Calculated properties

WBeB (space group P6_3/mmc) was studied in r²SCAN, at 300 K with vibrations, where its mean atomic volume at T = 300 K (r²SCAN, lattice vibrations included) equals 9.33 Å³ per atom.
Ca4O3 (space group P4/mmm) was studied in r2SCAN, where its enthalpy of formation equals -2.65 eV/atom.
Within r²SCAN+rVV10, harmonic, Cu2Hg2SnSe5 (space group C2) is found to have a min. optical phonon freq. at Γ (DFT-r2SCAN, neg. if imag.) of 20 cm^-1, a r2SCAN frequency of the highest-lying Γ phonon before the LO-TO correction of 227 cm^-1, a softest cell-doubling zone-boundary phonon in r2SCAN (imaginary frequencies given as negative) of 16 cm^-1, a frequency of the most unstable phonon mode from r2SCAN (negative, or 0 if all modes are stable) of 0 cm^-1, a phonon cutoff frequency from r2SCAN of 232 cm^-1 and an average phonon frequency (r2SCAN) of 124 cm^-1.
La3O4 (space group P-3m1) was studied in r2SCAN, where its volume equals 19.4 Å³ per atom.
Within HSE06, VSe2 (space group Pa-3) is found to have a computed lowest direct bandgap of 1.67 eV.
The (10-12) surface of VCrAl (space group P-3m1) was studied in r2SCAN, where its vacuum work function equals 3.86 eV.
Within r2SCAN, Fe6CoIrPt (space group P-3m1) is found to have a bulk elastic modulus of 206 GPa.
Within PBEsol, Mg5Fe3H20 (space group I-4) is found to have a volume of 6.9 Å³ per atom.
Within r²SCAN+rVV10, Er(OH)Se (space group P6_3mc) (remark: 4f moments left out) is found to have a net magnetic moment μ of 0.00 μB/atom.
NbOF (space group P-1) was studied in r2SCAN, where its enthalpy of formation equals -2.83 eV/atom.
Within r2SCAN, ZrFe5Ge (space group Pnma) is found to have an enthalpy of formation of -0.07 eV/atom.
Ti8Co2CuC8 (space group P4/nmm) was studied in r2SCAN, where its volume equals 10.4 Å³ per atom.
The (0001) surface of LiBi2OsO6 (space group R3) was studied in r2SCAN (remark: may be polar), where its surface energy σ equals 0.76 J/m².
Be7BO7N (space group P3m1) was studied in r2SCAN, where its net magnetic moment μ equals 0.00 μB/atom.
Within r²SCAN+rVV10, ZnRh2SnO6 (space group P2_1) is found to have an enthalpy of formation of -1.37 eV/atom.
Within r²SCAN+rVV10, Ru2VO7 (space group Pnma) is found to have a largest atom-resolved magnetic moment of 0.95 μ_B, a magnetization of 0.00 T, a modulus of the electron spin polarization P(EF) of 0.00 % and a lowest energy among non-FM spin configurations, referenced to FM of -80 meV per magnetic atom.